Task: estimate the LAK result for Zn3Sn3As2P4 (Cm).
Answer: computed difference between the direct and fundamental band gaps (LAK) 0.00 eV

Q: What does LAK give for Heusler Ru2TiSn (Fm-3m)?
A: The computed difference between the direct and fundamental band gaps (LAK) is 0.13 eV.

Q: What does LAK give for Tl2Lu3AsSe4 (R-3m)?
A: The computed difference between the direct and fundamental band gaps (LAK) is 1.29 eV.

Task: estimate the LAK result for beta-As2BaZn2 (I4/mmm).
Answer: computed difference between the direct and fundamental band gaps (LAK) 0.44 eV

Task: estimate the LAK result for LiNi2Sb2Ta (I-42d).
Answer: computed difference between the direct and fundamental band gaps (LAK) 0.14 eV